Relaxed structures from a DFT study of the etch step (*N)SnF3 + HCl(g) → *NH + SnClF3(g) (HCl breaking the last Sn-N back bond; once the site has reacted with 2 HF; Sn in place of the reacting Si atom; the site also has a dative bond to *NH; the site also has a dative bond to *NH2) on β-Si3N4(0001) with 6.0 NH2 and 6.0 NH per nm²

They can include metastable forms, forms that only their symmetry keeps from distorting, and reference structures, such as a clean host or a free molecule. Many lattices were held, and may come from another functional. Learned potentials proposed many of the starting structures, and made any amorphous part.

A slab (1 Cl, 3 F, 46 H, 68 N, 44 Si and 1 Sn atoms), relaxed in r2SCAN+rVV10 with the first 60 atoms held:
163
Lattice="13.1581 0 0 -6.5791 11.3953 0 0 0 25" pbc="T T F"
H 10.907 0.976 6
H 6.859 1.361 6
H 1.971 1.461 6
H 4.328 4.775 6
H 0.28 5.159 6
H 8.55 5.26 6
H -2.251 8.573 6
H 6.859 8.958 6
H 1.971 9.058 6
H 4.546 1.866 6.36
H -0.657 2.727 6.36
H 9.269 3.005 6.359
H -2.033 5.664 6.36
H 5.922 6.525 6.36
H 2.689 6.803 6.359
H 4.546 9.463 6.36
H -0.657 10.323 6.36
H -3.89 10.602 6.359
N 8.772 0 7.197
Si 10.487 0.212 7.197
Si 7.731 1.379 7.197
Si 1.52 2.207 7.197
N -0.203 2.392 7.197
N 4.609 2.426 7.197
N 8.752 2.779 7.197
N 2.193 3.798 7.197
Si 3.908 4.011 7.197
Si 1.152 5.177 7.197
Si 8.099 6.006 7.197
N -1.97 6.225 7.197
N 6.376 6.191 7.197
N 2.173 6.577 7.197
N -4.386 7.597 7.197
Si -2.672 7.809 7.197
Si 7.731 8.975 7.197
Si 1.52 9.804 7.197
N -0.203 9.989 7.197
N 4.609 10.023 7.197
N -4.406 10.375 7.197
N 4.386 0 8.649
N 10.985 1.02 8.649
N 1.97 1.372 8.649
N 6.783 1.406 8.649
Si 5.059 1.591 8.649
Si -1.152 2.42 8.649
Si 9.251 3.586 8.649
N -2.193 3.799 8.649
N 4.406 4.818 8.649
N 0.203 5.205 8.649
N 8.549 5.171 8.649
Si -1.52 5.389 8.649
Si 5.427 6.218 8.649
Si 2.672 7.384 8.649
N 4.386 7.597 8.649
N -2.173 8.617 8.649
N 1.97 8.969 8.649
N 6.782 9.003 8.649
Si 5.059 9.188 8.649
Si -1.152 10.017 8.649
Si -3.908 11.183 8.649
N 8.787 0.005 10.113
Si 10.502 0.201 10.111
Si 7.746 1.385 10.095
Si 1.497 2.22 10.11
N -0.231 2.401 10.126
N 4.604 2.411 10.085
N 8.755 2.793 10.089
Si 3.922 4.006 10.118
Si 1.158 5.185 10.117
Si 8.072 6.004 10.1
N -1.942 6.229 10.085
N 6.354 6.197 10.096
N 2.176 6.588 10.098
N 8.774 7.584 10.118
Si -2.664 7.799 10.098
Si 7.74 8.96 10.082
Si 1.515 9.81 10.105
N -0.209 9.987 10.081
N 4.636 10.019 10.1
N -4.38 10.348 10.078
N 2.198 3.782 10.153
N 6.815 1.418 11.542
Si 5.107 1.596 11.533
Si -1.254 2.464 11.536
Si 9.203 3.627 11.544
Si -1.49 5.416 11.546
N -2.183 8.606 11.544
N 6.802 9.006 11.544
Si -1.16 9.997 11.531
Si -3.834 11.114 11.529
N 4.411 0.015 11.578
H 0.856 0.734 11.641
N 11.02 0.987 11.591
N 1.767 1.215 11.585
N 10.913 3.853 11.573
N 4.406 4.799 11.57
N 0.229 5.19 11.579
N 8.492 5.187 11.559
Si 5.401 6.203 11.561
Si 2.663 7.422 11.554
N 4.382 7.599 11.608
N 1.955 8.994 11.559
Si 5.072 9.171 11.554
N 4.564 2.435 12.882
N 8.741 2.729 12.918
N -1.998 6.272 12.921
N 6.413 6.27 12.936
N 2.177 6.578 12.944
Si 7.795 8.929 12.941
N -0.185 10.019 12.907
N -4.305 10.242 12.897
Si 7.724 1.354 13.024
Si 8.091 6 13.037
Si -2.664 7.835 13.042
Si 1.495 9.805 13.049
N 4.596 10.019 12.954
Si 10.463 0.168 13.053
N -0.466 2.609 13.107
Si 3.934 4.004 13.074
Si 1.186 5.207 13.067
N 2.188 11.385 13.12
N 8.782 7.573 13.156
N 2.236 3.874 13.255
H -0.54 3.582 13.458
H -2.348 5.645 13.644
H 4.36 1.814 13.662
H 9.386 2.867 13.689
H 2.793 6.77 13.736
H 4.371 9.375 13.72
H -0.578 10.582 13.656
H -4.041 10.733 13.75
H -1.11 2.11 13.761
Sn 1.485 2.071 13.831
H 5.901 6.572 13.767
F 0.412 0.381 14.162
N 6.779 1.3 14.447
N 0.142 5.143 14.424
N 8.638 5.178 14.443
F 2.979 0.966 14.534
N 10.906 0.977 14.517
N 4.569 4.564 14.548
N -2.16 8.494 14.539
N 6.937 9.18 14.522
H 5.568 4.695 14.62
H -0.503 5.888 14.636
H -1.166 8.651 14.649
N 1.727 9.069 14.564
H 6.731 10.195 14.574
H 6.136 2.025 14.729
H 8.232 4.29 14.699
H 1.346 8.135 14.661
H 6.058 8.626 14.764
H -2.649 9.291 14.923
H 11.76 0.691 14.983
H 2.627 9.068 15.032
H 4.11 5.286 15.089
H 7.113 0.747 15.223
H 10.159 1.095 15.187
H 0.478 4.646 15.242
H 8.795 5.758 15.257
H 7.602 8.963 15.266
Cl 4.514 7.708 15.428
F 0.915 2.626 15.626

A slab (3 F, 45 H, 68 N, 44 Si and 1 Sn atoms), relaxed in r2SCAN+rVV10 with the first 60 atoms held:
161
Lattice="13.1581 0 0 -6.5791 11.3953 0 0 0 25" pbc="T T F"
H 10.907 0.976 6
H 6.859 1.361 6
H 1.971 1.461 6
H 4.328 4.775 6
H 0.28 5.159 6
H 8.55 5.26 6
H -2.251 8.573 6
H 6.859 8.958 6
H 1.971 9.058 6
H 4.546 1.866 6.36
H -0.657 2.727 6.36
H 9.269 3.005 6.359
H -2.033 5.664 6.36
H 5.922 6.525 6.36
H 2.689 6.803 6.359
H 4.546 9.463 6.36
H -0.657 10.323 6.36
H -3.89 10.602 6.359
N 8.772 0 7.197
Si 10.487 0.212 7.197
Si 7.731 1.379 7.197
Si 1.52 2.207 7.197
N -0.203 2.392 7.197
N 4.609 2.426 7.197
N 8.752 2.779 7.197
N 2.193 3.798 7.197
Si 3.908 4.011 7.197
Si 1.152 5.177 7.197
Si 8.099 6.006 7.197
N -1.97 6.225 7.197
N 6.376 6.191 7.197
N 2.173 6.577 7.197
N -4.386 7.597 7.197
Si -2.672 7.809 7.197
Si 7.731 8.975 7.197
Si 1.52 9.804 7.197
N -0.203 9.989 7.197
N 4.609 10.023 7.197
N -4.406 10.375 7.197
N 4.386 0 8.649
N 10.985 1.02 8.649
N 1.97 1.372 8.649
N 6.783 1.406 8.649
Si 5.059 1.591 8.649
Si -1.152 2.42 8.649
Si 9.251 3.586 8.649
N -2.193 3.799 8.649
N 4.406 4.818 8.649
N 0.203 5.205 8.649
N 8.549 5.171 8.649
Si -1.52 5.389 8.649
Si 5.427 6.218 8.649
Si 2.672 7.384 8.649
N 4.386 7.597 8.649
N -2.173 8.617 8.649
N 1.97 8.969 8.649
N 6.782 9.003 8.649
Si 5.059 9.188 8.649
Si -1.152 10.017 8.649
Si -3.908 11.183 8.649
N 8.782 0.002 10.117
Si 10.497 0.201 10.107
Si 7.743 1.384 10.096
Si 1.497 2.216 10.112
N -0.23 2.4 10.125
N 4.602 2.409 10.092
N 8.754 2.789 10.087
Si 3.918 4.003 10.108
Si 1.157 5.185 10.114
Si 8.077 6.008 10.097
N -1.944 6.234 10.081
N 6.357 6.193 10.09
N 2.18 6.585 10.095
N 8.775 7.585 10.111
Si -2.667 7.806 10.1
Si 7.74 8.961 10.095
Si 1.511 9.806 10.103
N -0.212 9.991 10.088
N 4.629 10.017 10.099
N -4.374 10.35 10.083
N 2.196 3.78 10.152
N 6.811 1.42 11.546
Si -1.26 2.468 11.529
Si 9.203 3.625 11.539
N 8.493 5.181 11.55
Si -1.5 5.423 11.542
N -2.187 8.618 11.545
N 6.808 8.997 11.548
Si 5.09 9.172 11.549
Si -1.153 9.999 11.548
Si -3.836 11.098 11.549
N 4.413 0.023 11.617
H 0.857 0.722 11.633
N 10.997 1.006 11.579
N 1.766 1.21 11.588
Si 5.103 1.608 11.551
N 10.911 3.858 11.571
N 4.4 4.81 11.551
N 0.22 5.19 11.569
Si 5.412 6.204 11.552
Si 2.672 7.414 11.552
N 4.391 7.596 11.627
N 1.96 8.983 11.552
N 4.589 2.48 12.909
N 8.74 2.732 12.917
N 6.413 6.213 12.935
N -2.006 6.284 12.912
N 2.179 6.557 12.939
N -0.159 9.993 12.921
N 4.597 10.05 12.919
N -4.333 10.246 12.916
Si 10.461 0.183 13.041
Si 7.724 1.359 13.022
Si 3.906 4.04 13.035
Si 8.104 6.004 13.022
Si -2.692 7.843 13.038
Si 7.736 8.942 13.023
Si 1.531 9.799 13.038
N -0.476 2.6 13.104
Si 1.168 5.192 13.051
N 8.766 7.578 13.138
N 2.186 11.392 13.13
N 2.218 3.852 13.241
H -0.551 3.571 13.458
H -2.333 5.657 13.643
H 2.929 6.523 13.631
H 4.309 1.842 13.655
H 9.354 2.912 13.703
H 6.012 6.799 13.664
H -0.546 10.565 13.668
Sn 1.469 2.044 13.825
H -1.124 2.097 13.751
H 4.734 9.512 13.767
H -4.069 10.718 13.777
F 0.443 0.379 14.244
N 6.779 1.304 14.447
N 4.383 4.919 14.444
N 0.127 5.139 14.411
N 8.653 5.182 14.436
N 10.932 0.949 14.516
N -2.182 8.49 14.539
N 1.881 9.046 14.532
N 6.769 8.955 14.457
F 3.021 1.032 14.553
H -0.497 5.9 14.628
H 1.714 8.054 14.626
H -1.194 8.686 14.643
H 6.108 2.013 14.695
H 8.201 4.325 14.722
H 5.365 5.035 14.651
H 6.579 9.903 14.771
H 11.81 0.676 14.948
H -2.719 9.231 14.966
H 2.696 9.326 15.057
H 7.12 0.781 15.239
H 10.209 1.12 15.198
H 0.447 4.617 15.22
H 8.843 5.78 15.23
H 7.22 8.45 15.212
H 3.859 4.658 15.271
F 0.97 2.689 15.626

A slab (1 Cl, 3 F, 46 H, 68 N, 44 Si and 1 Sn atoms), relaxed in r2SCAN+rVV10 with the first 60 atoms held:
163
Lattice="13.1581 0 0 -6.5791 11.3953 0 0 0 25" pbc="T T F"
H 10.907 0.976 6
H 6.859 1.361 6
H 1.971 1.461 6
H 4.328 4.775 6
H 0.28 5.159 6
H 8.55 5.26 6
H -2.251 8.573 6
H 6.859 8.958 6
H 1.971 9.058 6
H 4.546 1.866 6.36
H -0.657 2.727 6.36
H 9.269 3.005 6.359
H -2.033 5.664 6.36
H 5.922 6.525 6.36
H 2.689 6.803 6.359
H 4.546 9.463 6.36
H -0.657 10.323 6.36
H -3.89 10.602 6.359
N 8.772 0 7.197
Si 10.487 0.212 7.197
Si 7.731 1.379 7.197
Si 1.52 2.207 7.197
N -0.203 2.392 7.197
N 4.609 2.426 7.197
N 8.752 2.779 7.197
N 2.193 3.798 7.197
Si 3.908 4.011 7.197
Si 1.152 5.177 7.197
Si 8.099 6.006 7.197
N -1.97 6.225 7.197
N 6.376 6.191 7.197
N 2.173 6.577 7.197
N -4.386 7.597 7.197
Si -2.672 7.809 7.197
Si 7.731 8.975 7.197
Si 1.52 9.804 7.197
N -0.203 9.989 7.197
N 4.609 10.023 7.197
N -4.406 10.375 7.197
N 4.386 0 8.649
N 10.985 1.02 8.649
N 1.97 1.372 8.649
N 6.783 1.406 8.649
Si 5.059 1.591 8.649
Si -1.152 2.42 8.649
Si 9.251 3.586 8.649
N -2.193 3.799 8.649
N 4.406 4.818 8.649
N 0.203 5.205 8.649
N 8.549 5.171 8.649
Si -1.52 5.389 8.649
Si 5.427 6.218 8.649
Si 2.672 7.384 8.649
N 4.386 7.597 8.649
N -2.173 8.617 8.649
N 1.97 8.969 8.649
N 6.782 9.003 8.649
Si 5.059 9.188 8.649
Si -1.152 10.017 8.649
Si -3.908 11.183 8.649
N 8.784 -0.001 10.117
Si 10.5 0.201 10.11
Si 7.744 1.381 10.094
Si 1.494 2.212 10.113
N -0.232 2.397 10.126
N 4.602 2.413 10.087
N 8.756 2.787 10.091
Si 3.913 4.006 10.107
Si 1.155 5.181 10.119
Si 8.075 6.003 10.106
N -1.942 6.238 10.087
N 6.355 6.196 10.092
N 2.177 6.583 10.093
N 8.774 7.585 10.118
Si -2.67 7.804 10.082
Si 7.734 8.963 10.096
Si 1.515 9.807 10.1
N -0.21 9.994 10.085
N 4.63 10.017 10.096
N -4.367 10.342 10.082
N 2.193 3.776 10.151
N 6.805 1.397 11.539
Si 5.101 1.618 11.545
Si -1.259 2.472 11.535
Si 9.209 3.626 11.544
N 4.394 4.816 11.548
Si -1.493 5.422 11.549
N -2.181 8.634 11.523
Si -1.147 10.025 11.538
N 4.41 0.031 11.612
H 0.85 0.718 11.636
N 10.997 1.007 11.579
N 1.763 1.197 11.584
N 10.916 3.866 11.557
N 0.221 5.188 11.576
N 8.495 5.185 11.562
Si 5.403 6.211 11.554
Si 2.664 7.405 11.556
N 4.381 7.604 11.632
N 1.937 8.972 11.551
N 6.8 9.008 11.55
Si 5.08 9.183 11.56
Si -3.839 11.091 11.551
N 4.592 2.488 12.904
N 8.761 2.726 12.917
N 6.394 6.214 12.939
N -1.986 6.311 12.921
N 2.163 6.558 12.942
Si -2.74 7.826 12.938
N 4.566 10.052 12.928
N -4.288 10.203 12.923
Si 10.448 0.201 13.049
Si 7.728 1.382 13.013
Si 3.901 4.047 13.036
Si 7.718 8.937 13.03
Si 1.532 9.799 13.023
N -0.18 10.02 12.951
N 8.744 0.001 13.129
N -0.482 2.595 13.105
Si 1.161 5.186 13.07
Si 8.076 5.983 13.052
N 8.757 7.566 13.135
N 2.216 3.843 13.224
H -0.573 3.556 13.484
H 4.287 1.847 13.639
H 2.902 6.546 13.646
H 6.024 6.844 13.65
H -0.458 10.786 13.573
H -1.119 2.047 13.741
H 4.277 9.422 13.674
Sn 1.462 2.041 13.814
H 8.94 3.278 13.758
H -2.134 5.752 13.761
H -4.195 10.771 13.763
F 0.465 0.342 14.132
H -1.168 8.956 14.268
N 6.743 1.311 14.421
N 4.36 4.927 14.443
N 0.153 5.094 14.441
N -2.132 8.634 14.44
N 6.759 8.879 14.446
N 2.072 8.999 14.44
F 3.025 1.004 14.504
N 10.954 0.953 14.509
N 8.511 5.127 14.467
H 6.07 2.038 14.614
H 5.326 5.117 14.654
H 1.746 8.068 14.652
H -2.683 9.446 14.713
H 6.304 9.743 14.705
H -0.483 5.793 14.807
H 7.8 4.584 14.938
H 11.778 0.62 14.994
H 10.298 1.418 15.116
H 9.154 5.551 15.144
H 0.478 4.493 15.195
H -2.162 7.887 15.234
H 7.245 8.487 15.244
H 7.192 0.984 15.266
H 3.827 4.696 15.272
H 2.141 9.57 15.272
F 0.979 2.619 15.629
Cl -2.283 6.373 16.31
